Calculated properties

Formula	System	Functional	Remark	Result
HfCl4 on hydroxylated h-La2O3(0001) (10.0 OH/nm²)	molecularly adsorbed at 0.83 per nm²	RPA@PBEsol//r2SCAN+rVV10	not checked against measurements; one of several forms of this termination; the surface is metastable, as it has a lower form; a bond of the surface opens	adsorption energy (negative if bound) -3.64 eV
the reaction SiH2F2* → SiH2F* + F* on Si-terminated CoSi2(111)	-	harmonic transition-state theory on optB88-vdW//rev-vdW-DF2	the same calculation in rev-vdW-DF2 missed its lab check on barriers	log10 of the forward rate constant in s⁻¹ (200 °C) 1.9; log10 of the forward rate constant in s⁻¹ (300 °C) 3.6; log10 of the forward rate constant in s⁻¹ (400 °C) 4.8; log10 of the backward rate constant in s⁻¹ (300 °C, per site at unit coverages) 1.9; log10 of the reaction probability per collision from the gas (300 °C) -9.3
tetragonal (P42/nmc) ZrO2 with Cr on 12.5% of the cation sites and compensating vacancies on 3.12% of the O sites	stress-free, one quasi-random Zr28Cr4O62 cell	r2SCAN+rVV10	the tetragonal cell is distorted, and is tetragonal only on average	volume per cation site 33.04 Å³; net spin moment of the cell (from a start with parallel spins) 12 μB
AbA CaC-stacked parallel heterobilayer of WS2 atop MoS2	sites lettered from the bottom, anions in capitals, strained to a common lattice, doped by two symmetric gates, carriers at 300 K, atoms held fixed, steps are vacuum above minus below, each extrapolated to the plane midway between the outermost atoms	rev-vdW-DF2 with spin-orbit coupling	the same calculation in r2SCAN+rVV10 missed its lab check	electrostatic potential step with 3×10¹³ holes per cm² 122.7 mV; electrostatic potential step with 1×10¹³ holes per cm² 106.3 mV; electrostatic potential step with 0.3×10¹³ holes per cm² 99.5 mV; electrostatic potential step with no carriers 96.3 mV; electrostatic potential step with 0.3×10¹³ electrons per cm² 109.0 mV; electrostatic potential step with 1×10¹³ electrons per cm² 128.1 mV